First-principles data

B3-type AlN with cation-site occupancies of 16.7% Zn and 16.7% Si, stress-free, Al32Zn8Si8N48 SQS supercell, one configuration | HSE06 on r²SCAN+rVV10 geometries (remark: not checked against measurements) | valence band offset relative to the wurtzite phase (anion-aligned) -0.38 eV | LUMO level relative to the wurtzite phase's LUMO, aligned at the anions -0.63 eV
gas-phase dissociation SiH2Et⁻ → SiH2⁻ + C2H5 | ωB97M-V//ωB97X-D3(BJ) (remark: not checked against measurements) | dissociation energy D_0 2.77 eV